Crystal; System; Method; Wiberg bond order between the central Si and the leaving O; IAO partial charge of the central Si [e]; Partial charge on the leaving oxygen from intrinsic atomic orbital analysis [e]; Wiberg bond order (WBO) of the forming silicon–oxygen bond
the first transition state in the aqueous cleavage of the Si-O bond of Si(CH2CH2CF3)(CH3)2-OSiH3 (a cluster model of a silylated oxide or low-k film) by water; "3 further explicit waters, in pure water, associative path; at this point: Si-O forms"; ωB97M-V/SMD//B3LYP-D4; 0.49; 1.53; -1.01; 0.40